Simulation summary

[HISS] a Ga dangling bond (backed by three As) with added F near the interface of Al2O3 on In0.5Ga0.5As(110), 0.8 Å into the In0.5Ga0.5As from interface 2, the lower (110) face of In0.5Ga0.5As against Al2O3 (remark: one site in one model; shallow levels aren't counted; a lower structure may be missing; a nearby site is lower; a lower state of another sort isn't counted): stable charge state q for E_F anywhere in the In0.5Ga0.5As band gap = 0.00 e